Calculated properties

Ta4FeRh, (101) film, about 8 Å thick, with Co for the outermost Fe by DFT-LDA => work function 4.12 eV
Nb2Rh5Pt5 in C2/m, (100) slab, 5.2 Å thick layer by HISS => work function 4.73 eV
Nb2CuC in P6_3/mmc, (11-20) slab, 7.8 Å thick layer by r2SCAN meta-GGA => work function 3.22 eV
ReCr2O6 in P42/mnm, (100) surface, 9.0 Å film by r2SCAN meta-GGA => work function 5.76 eV
Fe4CoPd2Ni in P4mm, (110) slab, 5.6 Å thick layer by GGA-PBEsol => work function 4.76 eV
Zr2AuAg in I4/mmm, (100) slab, 8.5 Å thick layer by r²SCAN+SOC => work function 3.67 eV
La2PtPd2 in Immm, (001) slab, 12.1 Å thick layer by r2SCAN meta-GGA => work function 2.27 eV
Mg2Ir3Sb in P-3m1, (10-10) slab, 7.7 Å thick layer by r²SCAN+SOC => work function 4.19 eV
RuB2 (ruthenium diboride), film with its surfaces parallel to the (100) planes, ≈10 Å thick, Ru → Co substitution at the outermost Ru sites by r²SCAN+rVV10 => work function 5.08 eV
MgAg2In in Fm-3m, (110) surface, 9.4 Å film by MS-B86bl => work function 4.10 eV
ordered Hf0.5Zr0.5Ag, film with its surfaces parallel to the (110) planes, ≈7 Å thick, Zr → Lu substitution at the outermost Zr sites by HSE06 hybrid DFT => work function 4.05 eV
TiPo in P6_3/mmc, (10-10) slab, 12.9 Å thick layer by r²SCAN+SOC => work function 3.84 eV
TiMoC in R3m, (11-20) slab, 6.0 Å thick layer by DFT-LDA => work function 3.69 eV
MgPd3Au3 in P6_3/m, (10-11) slab, 7.6 Å thick layer by WC => work function 4.35 eV
ordered W0.8Mo0.2Si2 in C2/m, (100) slab, 8.3 Å thick layer by r²SCAN+rVV10 => work function 4.57 eV
La3Sb2S in P-3m1, (10-10) slab, 15.3 Å thick layer by r2SCAN meta-GGA => work function 2.97 eV
ZrCoGe in Pnma, (001) surface, 7.1 Å film by HSE06 hybrid DFT => work function 3.45 eV
Co2Pt in Pnma, (100) slab, 7.7 Å thick layer by HSE03 (remark: doubtful: the cells may be in different spin or electronic states, so their differences needn't come from the stated change) => work function 4.54 eV
CaMn4Ge6 in I-42m, (100) surface, 9.5 Å film by GGA-PBEsol => work function 4.29 eV
ordered Hf0.5Zr0.5B2 in P6/mmm, (11-20) slab, 4.7 Å thick layer by BEEF-vdW => work function 4.31 eV
Ca, (0001) film, about 13 Å thick, with Cd for the outermost Ca by GGA-PBEsol => work function 3.55 eV
CaAu2GaAl in P4/nmm, (100) slab, 4.3 Å thick layer by optPBE-vdW => work function 3.95 eV
MgZn2Al2 in I4/mmm, (100) slab, 9.7 Å thick layer by HSEsol => work function 4.25 eV
ordered BiSbS1.5Te1.5, Bi-site Zr (Zr_Bi) in a sheet, 1 of 4 replaced by GGA-PBEsol (remark: doubtful) => work function 4.25 eV
Ti5Fe4Ga in P4/mmm, (101) slab, 8.6 Å thick layer by r2SCAN meta-GGA => work function 3.84 eV
RhPt, film with its surfaces parallel to the (10-11) planes, slab thickness ca. 9 Å, Miller indices {533} in the underlying cubic lattice, Ag substitution at the outermost Pt positions by mBEEF => work function 4.74 eV
LaPd2Ga in P6_3/mmc, (10-10) slab, 7.6 Å thick layer by r2SCAN meta-GGA => work function 3.28 eV
LaYBi2 in R-3m, (11-20) slab, 6.8 Å thick layer by TM => work function 3.62 eV
Ti6SnSb2, film with its surfaces parallel to the (10-10) planes, thickness ≈ 12 Å, indices referred to the ordered cell, Zr substituted for the outermost Ti by r2SCAN meta-GGA (remark: doubtful: the cells may be in different spin or electronic states, so their differences needn't come from the stated change) => work function 3.56 eV
Nb2CSTe in P3m1, two-dimensional structure, 1L by TASK (remark: doubtful) => work function 5.78 eV
Y4ZnGa3 in Imm2, (010) slab, 10.7 Å thick layer by r²SCAN+SOC => work function 3.39 eV
La2Sc3 in R-3m, (11-20) slab, 3.4 Å thick layer by GGA-PBEsol => work function 2.82 eV